Simulation summary

crystal & symmetry & theory & effective density of valence states at 300 K [per cm³] & distance to the next valence band of its spin [eV] & distance to the valence top of the other spin [eV] \\
\hline
NaYb2OsO6 & Pmn21 & r2SCAN meta-GGA & 2.3e+20 & 0.00 & 0.92 \\
CsFeSbCl$_{6}$ & No. 5 & r2SCAN+U+rVV10 & 1.1e+20 & 0.61 & 0.40 \\